Computed values

reaction InF3(g) + Si2Cl6(g) → In(SiCl3)F2(g) + SiCl3F(g); transition-state theory with Eckart tunneling on PW6B95-D3(BJ)//ωB97X-D3(BJ) (remark: not checked against measurements); log10(k_∞/cm³ molecule⁻¹ s⁻¹) at 100 °C: -15.9; log10(k_∞/cm³ molecule⁻¹ s⁻¹) at 200 °C: -15.6; log10(k_∞/cm³ molecule⁻¹ s⁻¹) at 300 °C: -15.4; log10(k_∞/cm³ molecule⁻¹ s⁻¹) at 400 °C: -15.3
clean m-HfO2(-111), O atom (bonded to H and C, and to Hf of the surface; donating an H bond to O) of intact adsorbed EtCOOH, coverage 0.76 per nm²; PBEsol ΔSCF on r²SCAN+rVV10 geometries (remark: not checked against measurements; at best metastable, as a reacted form is lower; a bond of the surface opens); core-level O 1s binding-energy shift (relative to O bonded to H and C in gaseous EtCOOH): -2.25 eV
zinc-blende AlAs, carbon–vacancy complex (C(As)–v(As)), charge 0, Cs symmetry, local vibrational mode: the 4th highest of 11 found about its light atoms, mostly of atoms other than the defect's C; DFT-r2SCAN (remark: the defect has a further local mode, which wasn't calculated; may lie within the host's longitudinal optical band); ω_harm: 417 cm⁻¹
amorphous Si3N4 with 4.3 × 10¹⁴ F/cm² and 4.3 × 10¹⁴ NH/cm², etch step (*N)2SiF2 + ClF3(g) → (*N)SiF3 + *N(ClF2) (ClF3 breaking the Si-N back bond; once the site has reacted with 1 HF), at the Si that starts bonded to F at 1.58, F at 1.58, N at 1.72 and N at 1.74 Å, whose 1.72 Å bond breaks, 1.16 nm² cell; HSE06-D3(BJ)//r²SCAN+rVV10 (remark: not checked against measurements; one patch of a glass that a learned potential made; one site of one small amorphous model; the surface is metastable, as it has a lower form); adsorption energy ΔE_ads of the unreacted species (more negative = more strongly bound): -0.41 eV; reaction energy from separated reactants to product at the most favorable site found: -2.33 eV
polar Pca2₁ HfO2 containing Tm on 6.25% of cation sites together with compensating O-site vacancies on 1.56% of O sites, stress-free, one quasi-random Hf30Tm2O63 cell, single domain, axis 1 the long one and 3 along the polarization as counted from fluorite; DFT (LDA) (remark: not checked against measurements); piezoelectric charge coefficient (d33): -2.5 pm/V; piezoelectric charge coefficient (d31): -0.8 pm/V; piezoelectric charge coefficient (d32): -2.0 pm/V; piezoelectric charge coefficient (d15): -1.2 pm/V; piezoelectric charge coefficient (d24): 7.6 pm/V; effective piezoelectric coefficient d33,f of a clamped film along c: -3.49 pm/V
Ti(HI)(NH)I3* → Ti(NH)I3* + HI* on N/Ti-terminated TiN(100); harmonic transition-state theory on r²SCAN+rVV10//rev-vdW-DF2 (remark: the same calculation in rev-vdW-DF2 missed its lab check on barriers; a lower minimum than the products' lies just after the saddle); log10 k_b (s⁻¹ per site, unit coverages) at 300 °C: 11.2
ZnInGaO4 (space group R3m), magnesium dopant on a zinc site (Mg(Zn)), ordered model, neutral, 1e20 defects/cm³; r²SCAN + T-matrix and Boltzmann transport (remark: this method missed its lab check; the real, disordered material conducts heat much less well); average mass-only phonon-defect scattering rate at 1.5 THz: 0.19 ns⁻¹
cubic Y2O3 (space group Ia-3), nitrogen–nitrogen complex (N(O)–N(O)), charge +1, spin 1/2, about C2 symmetry, nucleus: O with 4 Y at 2.25 to 2.32 Å, 3.56 Å from the atom with the most spin, mean of 2 alike; DFT-HSE06; isotropic hyperfine interaction with the oxygen-17 nucleus: -0.24 MHz; ¹⁷O anisotropic HFCC A_aniso (A∥ = A_iso + 2A_aniso): 0.37 MHz; C_Q(¹⁷O): -0.59 MHz; η_Q: 0.59; atomic spin population (Voronoi partitioning): 0.002 electrons; PAW-sphere p spin population of the atom: 0.001 electrons
rock-salt ZnO co-doped with 25 at.% Li and 25 at.% In (cation basis), stress-free, one quasi-random Zn24Li12In12O48 cell; r²SCAN+rVV10; ECN of Zn: 5.7; d_mean(Zn), bond length: 2.130 angstrom; ECN of In: 5.9; d_mean(In), bond length: 2.162 angstrom; ECN of Li: 5.3; d_mean(Li), bond length: 2.167 angstrom
amorphous In-Ga-Zn-O (In:Ga:Zn = 2:3:1), Ga atom (bonded to 4 O; to 5 O without the defect; 3.51 Å from the defect) at interstitial H (charge -1; as H on metal; nearest metals Zn at 1.6 Å, Ga at 1.7 Å, Ga at 3.2 Å, Ga at 3.5 Å and Zn at 3.6 Å); DFT-r2SCAN (remark: not checked against measurements; a learned potential made the glass; usually not the lowest form at this charge; without the cell's charged background, about 0.2 eV higher per unit of positive charge; with the core hole its sign may differ); initial-state ΔBE(Ga 1s) vs. the Ga mean in the defect-free film: -0.49 eV; initial-state Ga 1s core-level shift (CLS) from the same atom's binding energy in the pristine structure: -0.35 eV
otherwise H-saturated Ge(001)(2×1), reaction GeCl4(g) → GeCl3* + Cl* (dissociative adsorption) at the two atoms of one dimer (bare Ge and bare Ge), 2.56 nm² cell; transition-state theory on HSE06-D3(BJ)//r²SCAN+rVV10 with a ωB97M-V cluster correction (remark: r2SCAN+rVV10 missed its lab check on barriers); base-10 logarithm of the per-site rate (s⁻¹, per free site) of barrier crossing from the gas at 1 Torr and 300 °C: 3.3; base-10 logarithm of the per-site rate (s⁻¹, per free site) of barrier crossing from the gas at 1 Torr and 400 °C: 3.1; base-10 logarithm of the per-site rate (s⁻¹, per free site) of barrier crossing from the gas at 1 Torr and 500 °C: 2.9; log10 k (s⁻¹) for barrier crossing from the adsorbed state, 300 °C: 9.4; log10 k (s⁻¹) for barrier crossing from the adsorbed state, 400 °C: 9.9; log10 k (s⁻¹) for barrier crossing from the adsorbed state, 500 °C: 10.2
amorphous In-Ga-Zn-O (In:Ga:Zn = 10:1:1), O atom (bonded to 4 In at 2.13 to 2.30 Å), defect-free, quenched sample 5; DFT-r2SCAN (remark: such values missed their lab check; a learned potential made the glass); ¹⁷O QCC (C_Q): -2.29 MHz; asymmetry parameter η of the electric field gradient tensor: 0.16
Si3H8* dissociation to SiH3SiH2SiH2* and H* on the Co/Si-terminated CoSi(100) surface at a preadsorbed PF3 coverage of 4.3 nm⁻², 1.17 nm² cell; r²SCAN+rVV10//rev-vdW-DF2 (remark: the same calculation in rev-vdW-DF2 missed its lab check on clean surfaces' barriers; the slab's lower magnetic state isn't used; the clean surface's value is doubtful); E_TS(covered) − E_TS(clean), both relative to the gas phase: 2.39 eV
the gas-phase ligand exchange Ni(CH2CHCH2)Cp + SiF4 → NiCpF + SiF3CH2CHCH2; r²SCAN-D4//ωB97X-D3(BJ) (remark: not checked against measurements); relative enthalpy of the triplet transition state for step 1 of 2 at 298 K (separated reactants = 0): 123.1 kJ mol⁻¹
VN (space group P-6m2), interstitial Li; optB86b-vdW on r²SCAN geometries (remark: not checked against measurements); solution energy of Li relative to bulk Li: 3.27 eV
wurtzite AlN (space group P63mc), beryllium–zirconium complex (Be(Al)–Zr(Al)), in its lowest form at each charge; DFT-r2SCAN (remark: not checked against measurements); (0/-1) acceptor level above the valence band: 4.48 eV; pressure coefficient of ε(0/-1) − E_V: 11 meV/GPa; pressure coefficient of the energy separation from the (0/-1) level up to the CBM: 31 meV/GPa
reaction Ru(cymene)(chd)* → Ru(cyclo[CH2CHCHCHCHCH])(cymene)* + H* on Ru(10-15) precovered with 11.8 H per nm², 1.69 nm² cell, chd: 1,3-cyclohexadiene, cymene: p-cymene; r²SCAN+rVV10//rev-vdW-DF2 (remark: the same calculation in rev-vdW-DF2 missed its lab check on clean surfaces' barriers; an adsorbate's ring lies on the surface, and has nearly left its metal; an adsorbed state may be short-lived; it may split as it lands; no saddle, as the path falls straight to the products); proposed-path barrier height above the adsorbed initial state: 0.09 eV
surface reaction ScCl3* + H* → ScCl2* + HCl* on ScSi(010) (setting c < a < b) with a mixed Sc/Si surface termination; harmonic transition-state theory on rev-vdW-DF2 (remark: this method missed its lab check on barriers; freeing the products takes more than this barrier; the path's real top is probably higher; only an estimate, as no saddle converged; a reactant or product has no intact minimum); log10 of the forward reaction rate per site in s⁻¹ at unit coverages and 200 °C: -19.1; log10 of the forward reaction rate per site in s⁻¹ at unit coverages and 300 °C: -13.1; log10 of the forward reaction rate per site in s⁻¹ at unit coverages and 400 °C: -8.9
cubic ZnSe, selenium vacancy defect (v(Se)), net spin 1 μB at charge +1 and 0 μB at charge 0; DFT-HSE06 (remark: one charge is never the lowest (negative U); one vibration describes it poorly; from an extrapolated curve; such barriers missed their lab check, and real ones can be far lower); Marcus barrier height for electron trapping at the defect with charge +1: 0.01 eV; classical hole capture barrier at charge 0 from the configuration coordinate diagram: 0.03 eV; activation barrier for capture of a hole at charge 0, Marcus model: 0.02 eV
V_Ge near the interface of HfO2/SiO2 on Si0.75Ge0.25(001) strained to Si, 1.7 Å into the Si0.75Ge0.25 from interface 4, the lower (001) face of Si0.75Ge0.25 against SiO2, at a site bonded to 4 Si; DFT-HSE06 (remark: one site in one model; one charge is only metastable; the defect moves or rebonds away from this site; includes a wider rearrangement of the stack; this method missed its lab check); Fermi level position above the Si0.75Ge0.25 VBM where the stable charge state changes between 0 and -2: 1.24 eV; trap level (0/-2) below E_C of Si0.75Ge0.25: -0.33 eV; (0/-2) charge transition level above the a-HfO2 VBM: 4.74 eV; separation between the amorphous HfO2 conduction-band edge and the 0/-2 trap level, E_C − E_t: 0.82 eV; (0/-2) charge transition level above the a-SiO2 VBM: 5.31 eV; separation between the amorphous SiO2 conduction-band edge and the 0/-2 trap level, E_C − E_t: 2.17 eV
isolated Zr atom on defective free-standing ML 1T-HfS2 (one V_S, upper S sublayer), where it lands from above, in a periodic sheet of 47 atoms; r²SCAN+rVV10; energy of the highest occupied state referenced to the atom-side vacuum level: -4.91 eV; energy of the lowest unoccupied state referenced to the atom-side vacuum level: -4.51 eV
the product complex of the gas-phase protolysis Rh(Me-amd)(CO)2 + N2H4 → Rh(NH2NH)(CO)2 + HMe-amd, singlet; HMe-amd: N,N'-dimethylacetamidine, Me-amd: N,N'-dimethylacetamidinate; ωB97X-D3(BJ); Rh-N internuclear distance for the bond broken in going from reactants to products: 2.14 angstrom; Mayer bond order of the Rh–N bond broken in the reaction: 0.31; H-N internuclear distance for the bond broken in going from reactants to products: 1.73 angstrom; Mayer bond order of the H–N bond broken in the reaction: 0.17; d(Rh–N) for the bond formed by the reaction: 2.04 angstrom; Rh-N Mayer bond order (bond formed by the reaction): 0.63
gaseous InCl2(NH2), name: amidodichloroindium; binary-encounter-Bethe (BEB) theory on G0W0 levels//ωB97X-D3(BJ) (remark: not checked against measurements); total cross section for ionization by electron impact at 100 eV: 13.1 Å²; total cross section for ionization by electron impact at 200 eV: 10.5 Å²; total cross section for ionization by electron impact at 500 eV: 6.32 Å²; total cross section for ionization by electron impact at 1000 eV: 3.87 Å²
BN (space group F-43m), B primary knock-on atom (PKA), bonded to 4 N, 184-atom cell at 0 K, kicked along [-1 1 0.2], 43° from pointing at a bonded neighbour, on a line that passes 0.3 Å from the B atom 2.5 Å ahead, one trajectory after a recoil of 117 eV; PBEsol on r²SCAN geometries (remark: not checked against measurements); stored energy of the relaxed damage: 28.96 eV
SF6 adsorbed on the clean Ni(111) surface, coverage 1.20 per nm², intact; rev-vdW-DF2 (remark: the same calculation in r2SCAN+rVV10 missed its lab check; at best metastable, as a reacted form is lower in r2SCAN+rVV10); E_ad (negative values indicate attraction to the surface): -0.19 eV
Sn_4 cluster on the clean ZrN(100) surface, unreacted with the surface; r²SCAN+rVV10 (remark: this method missed its lab check); E_upright/heaped − E_flat: 0.37 eV
isolated Ti adatom on Ag(100); RPBE (remark: the same calculation in r2SCAN+rVV10 missed its lab check on metal adatoms); energy of adsorption from the free atom (negative for stable adsorption): -2.494 eV
α-cristobalite SiO2(101) with 4.9 single silanols per nm², reaction O-BEt2* + O3 → O-BEt(OOOEt)* (oxidant's insertion; following O-H* + BEt3 → O-BEt2* + C2H6; the grafted B is bonded to one O of the surface), 1.63 nm² cell; HSE06-D3(BJ)//r²SCAN+rVV10 (remark: not checked against measurements; a state may be no true minimum; an electron probably moves on adsorption; the surface has already gained unpaired spins); E_ads of the unreacted molecule (negative = bound): -0.59 eV
a-In-Zn-O (cation ratio In:Zn = 1:5), O atom (bonded to 1 In and 3 Zn at 1.84 to 2.16 Å), defect-free, quenched sample 3; HSE06 on r²SCAN geometries (remark: such values missed their lab check; a learned potential made the glass); ¹⁷O QCC (C_Q): 1.37 MHz
a-Ga2O3, O atom (bonded to 3 Ga; 3.81 Å from the defect) at interstitial H (charge -1; as a hydroxyl; nearest metals Ga at 2.4 Å, Ga at 2.5 Å, Ga at 2.7 Å, Ga at 2.7 Å and Ga at 2.8 Å); HSE06 on r²SCAN geometries (remark: such values missed their lab check; a learned potential made the glass; metals trap two of the electrons); ¹⁷O QCC (C_Q): 5.09 MHz
Sr atom inserted into amorphous HfO2, charge +2, mean over cells; HSE06 on r²SCAN geometries (remark: not checked against measurements; a learned potential made the glass; a lower path may be missing; a saddle is unconfirmed; the glass settles at the lowest site, which raises the barrier); energy barrier to migrate 10 Å from the most stable site: 6.25 eV
saddle point for the gas-phase AlH(CH3)Cl + H2 → AlH2Cl + CH4 protonolysis reaction, singlet path; ωB97X-D3(BJ); length of the forming H–C bond: 1.48 angstrom; Mayer bond order of the forming H-C bond: 0.29